DFT results

| formula | space group | case | method | formation energy [eV] |
|---|---|---|---|---|
| GeNi2Pd2Si | #99 | neutral Si antisite on the Pd site (next to 4 Ge, 4 Ni, 4 Pd and 1 Si), 24-atom cell, from the pure elements | GGA-PBEsol | 2.53 |
| intermetallic FeCoAl12 | #38 | neutral Al vacancy (next to 10 Al and 1 Co), 28-atom cell, from the pure elements | PET-OMat-S (machine-learned potential) | 0.28 |